Calculated properties

Fe2Al3Si [Fd-3m], Pt substituting for Fe, 1 in 8 by optB88-vdW (remark: doubtful: it includes the strain energy of another functional's geometry) -> energy of substitution -0.57 eV